DFT results

r2SCAN run on ZnSi7P2 (P-4m2), temperature: 300, grain: 20 finished: directionally averaged lattice thermal conductivity κl at 300 K for a monoisotopic composition (Peierls–Boltzmann equation, r2SCAN) = 37.60 W/(m·K), four-phonon scattering fraction for heat-carrying modes at 300 K from the Boltzmann transport equation with r2SCAN = 5.6 %, phonon mean-free-path at a normalised accumulated thermal conductivity of 0.5 at 300 K (Peierls–Boltzmann equation, r²SCAN) = 129.3 nm